Simulation summary

Formula  System  Theory  Remark  ¹⁷O quadrupolar coupling constant C_Q [MHz]
amorphous InGaZnO4 (cooled at 3 K/ps)  O atom (bonded to 2 In and 1 Ga at 1.84 to 2.17 Å), defect-free, quenched sample 1  HSE06 on r²SCAN geometries  such values missed their lab check; a learned potential made the glass  5.45